First-principles data

compound	symmetry	theory	remark	formation energy [eV/atom]	expt.
cubic Y$_3$ScPt$_4$Bi$_4$	P$\bar{4}$3m, #215	r2SCAN meta-GGA	-	-1.14	-
In5PAsSb3	R3m	DFT (PBEsol)	-	-0.08	-
orthorhombic LaThZn	Ima2, #46	PET-MAD-S 1.6 (machine-learned potential)	doubtful: it relaxed to a cell whose proportions differ from the given one's by over 8%	-0.20	-
hexagonal palladium silicide	P$\bar{6}$2m, #189	PET-OMat-S (machine-learned potential)	-	-0.69	formation enthalpy = -240 kJ/mol, or -0.828 eV/atom (298 K)
InGaAl2O6	R3	DFT-LDA	-	-2.56	-
trigonal SnGe$_2$S$_3$Se$_3$	P31m, #157	r²SCAN+D3(BJ)-ATM	-	-0.31	-
BaSnF4	P4/nmm	rev-vdW-DF2	-	-3.20	-
trigonal TaPbSeS	P31m, #157	DFT (PBE)	doubtful: it includes the strain energy of another functional's geometry	-0.75	-
tetragonal MgZnSi$_2$As$_4$	I$\bar{4}$, #82	DFT (PBEsol)	-	-0.21	-
triclinic Li$_4$SnGe$_3$N$_4$O$_4$	P1, #1	MACE-MPA-0 (machine-learned potential)	-	-1.19	-
LuTiB2O6	R-3	DFT (PBE)	-	-2.87	-
hexagonal Co$_6$MoSi$_6$	P6/mmm, #191	r2SCAN meta-GGA	doubtful: it includes the strain energy of another functional's geometry	-0.35	-